{"compound": "Sr2ZnGa3Al4", "space_group": "P-4m2", "system": "neutral antisite gallium on the aluminum sublattice (site 1 of 3), 40-atom supercell, referenced to the pure elements", "method": "HSE06", "remark": "doubtful: it includes the strain energy of another functional's geometry", "formation enthalpy [eV]": -0.05}
{"compound": "Ca2Pt4Zn3Sn", "space_group": "P-4m2", "system": "neutral zinc vacancy (8-fold site), 30-atom supercell, referenced to the pure elements", "method": "r²SCAN", "formation enthalpy [eV]": 1.18}
{"compound": "Ba3Pt7Cu2", "space_group": "R-3m", "system": "neutral antisite platinum on the copper sublattice, 36-atom supercell, referenced to the pure elements", "method": "r²SCAN", "formation enthalpy [eV]": 0.04}
{"compound": "La8Ge5As", "space_group": "I-4", "system": "neutral lanthanum vacancy (site 2 of 2), 28-atom supercell, referenced to the pure elements", "method": "r²SCAN", "formation enthalpy [eV]": 2.75}